| formula | system | functional | remark | result |
|---|---|---|---|---|
| water-induced Si–N bond scission in aqueous SiF$_3$-N(CH$_3$)$_2$ (a molecular model of SiCN) | 3 further explicit waters, in pure water, associative path | ωB97M-V/SMD//B3LYP-D4 | this method missed its lab check; in ωB97M-V/SMD it lies below a neighboring minimum, so is no barrier from that side | G(TS3, 2 H transfers) − ΣG(isolated reactants) at 25 °C 24.3 kJ/mol |
| cubic In$_2$O$_3$ | $\mathrm{Hf_{In}}$-$\mathrm{Zn_{In}}$, charge +1, spin 1/2, on the In site with 6 O at a mean 2.19 Å and the In site with 6 O at a mean 2.19 Å, about C1 symmetry, nucleus: Zn with 6 O at 2.06 to 2.31 Å, part of the defect, 2.08 Å from the atom with the most spin | DD-PBE0 on HSE06 geometries | a lower, rearranged state exists | quadrupole coupling constant of ⁶⁷Zn 9.33 MHz; integrated spin magnetization in the atom's Voronoi volume 0.013 electrons |
| InAlP$_2$, P-4m2 phase, with 6.25% of P replaced by Te (1.4 × 10^21 cm^-3) | ordered alloy, periodic array of neutral dopants, at the undoped r2SCAN lattice, no spin-orbit coupling | HSE06 on r2SCAN geometries | not checked against measurements | Fermi energy measured from the bottom of the conduction band for rigid filling of the undoped host bands with as many electrons 0.415 eV; DOS(E$_F$) of the pristine host under equivalent rigid-band electron doping 6.9e+21 per eV per cm³ |
| amorphous Ga-Zn mixed oxide with a molar Ga-to-Zn ratio of 1:1 | O atom (bonded to 2 Ga and 1 Zn; 3.22 Å from the defect) at an O vacancy (charge 0; the missing O was bonded to 2 Ga and 2 Zn; nearest metals Ga at 1.2 Å, Ga at 1.6 Å, Zn at 2.4 Å, Zn at 2.4 Å and Zn at 3.4 Å) | HSE06 on r2SCAN geometries | such values missed their lab check; a learned potential made the glass | ¹⁷O quadrupolar coupling constant C_Q 5.73 MHz |
| amorphous In-Ga-Zn oxide (In:Ga:Zn = 2:3:1) | 13 O atoms (those within 4 Å of the defect) at an O vacancy (charge 0; the missing O was bonded to 2 In, 1 Ga and 1 Zn; nearest metals Zn at 1.4 Å, In at 1.8 Å, In at 2.3 Å, Ga at 2.7 Å and Ga at 3.8 Å) | r²SCAN | not checked against measurements; a learned potential made the glass | mean initial-state chemical shift in O 1s binding energy with respect to the same sites in the defect-free host -0.09 eV |
| W_i in amorphous Ta$_3$N$_5$ | charge +6, Fermi level at mid-gap, mean over cells' lowest sites | HSE06 on r2SCAN geometries | not checked against measurements; a learned potential made the glass; the glass settled further in some cells | solution energy referenced to the isolated W atom -12.67 eV |
| SiO$_2$/Si$_3$N$_4$ interface | N atom (bonded to 3 Si at 1.72 to 1.74 Å; 2.5 Å from the defect's centre; 3.2 Å into the amorphous Si3N4 from the interface) at an N dangling bond (backed by two Si) with Se in place of the N (charge 0; 5.6 Å into the amorphous Si3N4 from the interface) in a stack | PBEsol ΔSCF on HSE06 geometries | atoms' shifts narrowly missed their lab check; one small model of the interface | XPS binding-energy shift of N 1s from the same atom's defect-free value -0.46 eV; N 1s chemical shift due to initial-state effects, relative to the same atom in the defect-free system -0.45 eV; final-state (screening) contribution to the N 1s binding energy shift relative to the same atom in the defect-free structure -0.01 eV |
| Si(111), with one OH on each top Si atom | ordered monolayer of the silanetriol C4H12O3Si (O-H* + R-Si(OH)3 → O-Si(OH)2R* + H2O, R = butyl), 3.13 molecules per nm², 2 per cell | optB88-vdW on rev-vdW-DF2 geometries | not checked against measurements; the silanes aren't cross-linked | ΔE$_{rxn}$ per molecule (vs uncoated surface + gas, negative if favourable) -1.40 eV |